Q: What does PBEsol ΔSCF on r²SCAN geometries give for the complex formed by zirconium-site hafnium and zirconium-site titanium in monoclinic ZrO2 (charge 0, atom: Ti with 7 O at 1.88 to 2.34 Å, part of the defect) (remark: such values missed their lab check, which had only other elements)?
A: The Ti 2p core-level shift with respect to Ti_Zr in the 0 charge state is 0.00 eV.

Task: estimate the LAK ΔSCF on r²SCAN geometries result for a Ti atom (bonded to 5 N at 2.02 to 2.14 Å and 1 H at 2.08 Å; bonded to the added H; in the electrode's outer plane) at H on O's site (2.0 Å into the amorphous SiO2 from the electrode's outer plane) in a stack of TiN(001)/a-SiO2/TiN(001) (+1.7 O/nm²) (remark: atoms' shifts narrowly missed their lab check; one small model of the interface).
Answer: Ti 2p core-level shift relative to the same atom in the defect-free structure 0.07 eV

Q: What does PBEsol ΔSCF on r²SCAN geometries give for the complex formed by hafnium-site indium and hafnium-site titanium in monoclinic HfO2 [P2_1/c, no. 14] (charge -1, atom: Ti with 7 O at 1.83 to 2.40 Å, part of the defect) (remark: such values missed their lab check, which had only other elements)?
A: The Ti 2p core-level shift with respect to Ti_Hf in the 0 charge state is -0.30 eV.

Task: estimate the PBEsol ΔSCF on r²SCAN geometries result for the complex formed by carbon-site sulfur and silicon-site titanium in 4H-SiC (4H polytype, charge +2, on the C site with 4 Si at 1.89 Å and the Si site with 4 C at 1.88 to 1.89 Å, atom: Ti with 4 C at 1.97 to 2.25 Å, 1 S at 2.46 Å and 3 Si at 2.62 Å, part of the defect) (remark: such values missed their lab check, which had only other elements).
Answer: Ti 2p core-level shift with respect to Ti_Si in the 0 charge state 0.62 eV

Task: estimate the r²SCAN ΔSCF result for the complex formed by magnesium-site lithium and magnesium-site titanium in periclase (MgO) (charge +1, atom: Ti with 6 O at 1.93 to 2.06 Å, part of the defect) (remark: such values missed their lab check, which had only other elements).
Answer: Ti 2p core-level shift with respect to Ti_Mg in the +2 charge state -0.48 eV, Ti 2p BE shift due to initial-state effects, relative to the Ti-on-Mg defect at q = +2 -0.52 eV and Ti 2p XPS shift due to final-state effects (referenced to titanium substituting for magnesium in the +2 charge state) 0.04 eV

Task: estimate the r²SCAN ΔSCF result for the complex formed by aluminum-site gallium and aluminum-site titanium in wurtzite AlN [P6_3mc, no. 186] (charge +1, atom: Ti with 4 N at 1.92 Å, part of the defect) (remark: such values missed their lab check, which had only other elements).
Answer: Ti 2p core-level shift with respect to Ti_Al in the +1 charge state -0.05 eV, Ti 2p BE shift due to initial-state effects, relative to the Ti-on-Al defect at q = +1 -0.03 eV and Ti 2p XPS shift due to final-state effects (referenced to titanium substituting for aluminum in the +1 charge state) -0.02 eV